Computed values

## In₄Se₈Sn (R3m, No. 160)
r2SCAN+SOC results
valence-band spin-splitting energy: 0.00 meV
spin-splitting energy ΔE (CB): 0.00 meV

## CuSe₂Y (Pnma, No. 62)
r2SCAN+SOC results
valence-band spin-splitting energy: 0.00 meV
valence-band spin-splitting strength αv: 0.00 eV Å
spin-splitting energy ΔE (CB): 0.00 meV
k-linear conduction-band spin-splitting coefficient: 0.00 eV Å

## F₄H₂O₂Zn₃ (Pnnm, No. 58)
r2SCAN+SOC results
valence-band spin-splitting energy: 0.00 meV
valence-band spin-splitting strength αv: 0.00 eV Å
spin-splitting energy ΔE (CB): 0.00 meV
k-linear conduction-band spin-splitting coefficient: 0.00 eV Å

## strontium tantalum oxynitride (Pmn2₁, No. 31)
r2SCAN+SOC results
valence-band spin-splitting energy: 1 meV
spin-splitting energy ΔE (CB): 29 meV
k-linear conduction-band spin-splitting coefficient: 0.44 eV Å